When Ca2Au9Zn3 [C222, orthorhombic] is calculated with r2SCAN, the shortest Au–Zn distance is 2.65 Å, the shortest Zn–Zn distance is 2.65 Å, the shortest Au–Au distance is 2.78 Å and the shortest Ca–Au distance is 2.96 Å. When LiNb2Po4OCl10 [P1] is calculated with r2SCAN+rVV10, the number of 3p electrons per chlorine atom in filled states is 5.4 and the occupied Cl 3p band centre relative to E_F is -3.88 eV. When C12H19NO7 [P21] is calculated with r2SCAN+rVV10, the V/N is 8.1 Å^3/atom. When GaAmO3 [P63/mmc] is calculated with r2SCAN, the unsigned on-site spin magnetic moment (Am, w/ SOC) is 5.21 μ_B.